First-principles data

Compound  Functional  Remark  Mean Z*_As [e]  Mean Z*_S [e]  Mean Z*_Se [e]
As5Se10S85 glass  r2SCAN+rVV10  a learned potential made the glass  1.41  -0.09  0.12